{"formula": "AlB₅N₆", "sg": "P3m1", "case": "substitutional Si on the B site (site 3 of 5), 5% Si-doped", "xc": "GW (G0W0 from HSE06)", "calculated gap between filled and empty levels [eV]": 1.542}